DFT results

Formula & Symmetry & Method & σ$_{SH}$ (HSE06) [ħ/e S/cm] & SHC for spin along the spin-current direction (HSE06) [ħ/e S/cm] \\
\hline
hexagonal IrLi & P$\bar{6}$m2 & HSE06, intrinsic part, bands filled at 300 K & 686 & 62 \\
tetragonal ZnBaSb$_{2}$ & I4/mmm & HSE06, intrinsic part, bands filled at 300 K & -74 & 107 \\
orthorhombic Ta$_{2}$BC & Cmcm & HSE06, intrinsic part, bands filled at 300 K & -607 & 487 \\
monoclinic BiBaAs$_{2}$ & C2/m & HSE06, intrinsic part, bands filled at 300 K & -32 & 91 \\
trigonal Sn$_{2}$InTe$_{3}$ & P$\bar{3}$m1 & HSE06, intrinsic part, bands filled at 300 K & 44 & 12 \\
tetragonal Al$_{2}$Ta & I4$_{1}$/amd & HSE06, intrinsic part, bands filled at 300 K & 69 & 22 \\
tetragonal Zr$_{3}$Ge$_{2}$ & P4/mbm & HSE06, intrinsic part, bands filled at 300 K & -216 & 12 \\
zinc blende beryllium polonide & - & HSE06, intrinsic part, bands filled at 300 K & -8 & 0 \\